With DFT (r2SCAN), we obtain for the (101) L10 IrV surface (P4/mmm) (17.4 Å slab) a mean nearest-neighbour distance of 2.535 Å, a height difference between the highest and lowest nuclei in the film of 15.45 Å and a minimum interatomic distance of 2.481 Å.

With DFT (PBEsol), we obtain for the (100) Pt4Rh4Ru surface (I4/mmm) (16.3 Å slab) a surface energy per unit area of 2.6 J/m2.

Calculations on neutral antisite Al on the Ca sublattice (Al(Ca)) (20-fold site) in Al2Pt7Ca3 (C2/m) (36-atom supercell, elemental reference states) with hybrid DFT (HSE06) (remark: doubtful: it includes the strain energy of another functional's geometry) yield a defect formation energy of 2.1 eV.

With DFT (LDA), we obtain for the neutral Sb vacancy (V(Sb)) (site 1 of 6) in ordered In0.125Ga0.875As0.25Sb0.75 (P1) (32-atom supercell, elemental reference states) (remark: doubtful: it includes the strain energy of another functional's geometry) a defect formation energy of 3.1 eV.

With hybrid DFT (HSE06), we obtain for the neutral Ta vacancy (V(Ta)) (next to 13 Ta and 1 Ti) in Ta5Ti2 (I4/mmm) (35-atom supercell, Ta-rich conditions) (remark: doubtful: it includes the strain energy of another functional's geometry) a defect formation energy of 2.1 eV.

Calculations on a two-dimensional crystal of ordered In0.5Ga0.5S0.5Se0.5 (P3m1) (N = 2 layers) with r2SCAN+D3(BJ) yield a me* of 0.20 m0.

With r2SCAN+SOC, we obtain for Pb substituting for Sn in α-Sn (Fd-3m) (1 in 32) (remark: doubtful: it includes the strain energy of another functional's geometry) a substitution energy E_sub of 0.3 eV.

With DFT (LDA), we obtain for a Cd dopant on an Au site (Cd(Au)) in Sn3AuBa (I4mm) (1/5 substitution) (remark: doubtful: it includes the strain energy of another functional's geometry) a substitution energy E_sub of 0.9 eV.